Calculated properties

Crystal & Symmetry & System & Theory & Remark & V/N [Å3/atom] \\
\hline
Ti3Ta3Al2C4 & P-3m1 & - & PET-MAD-S 1.6 (machine-learned potential) & - & 13.0 \\
CoAl4 & I4/mmm & - & DFT (LDA) & - & 13.9 \\
monoclinic ordered Hf$_{0.5}$Zr$_{0.5}$S$_{2}$ & C2/m & uniaxially strained by -1.5% along [010] & rev-vdW-DF2 & - & 22.7 \\
cubic PtSiTi & F$\bar{4}$3m & under 4 GPa & DFT-r2SCAN & - & 16.5 \\
orthorhombic Br$_{2}$H$_{5}$N & Imm2 & under 4 GPa & HSE06+D3 & - & 13.3 \\
rhombohedral B$_{2}$CdO$_{6}$Pb & R$\bar{3}$ & - & revPBE0 & - & 11.5 \\
trigonal C$_{4}$MoSi$_{2}$Ti & P3m1 & under 8 GPa & DFT-PBEsol & - & 11.1 \\
rhombohedral Ag$_{3}$Si$_{2}$ & R$\bar{3}$m & - & WC & - & 16.1 \\
CaMgSn2O6 & R3 & - & r2SCAN+D3(BJ) & - & 12.1 \\
trigonal Co$_{2}$SiZn$_{2}$ & P$\bar{3}$m1 & - & DFT-HSE06 & - & 12.7 \\
monoclinic Al$_{2}$CoNi$_{3}$ & P2/m & - & DFT-HSE06 & doubtful & 11.7 \\
zinc-blende Si$_{0.5}$Ge$_{0.5}$ & - & uniaxially strained by +0.75% along [110] & PET-OMat-S (machine-learned potential) & - & 22.0 \\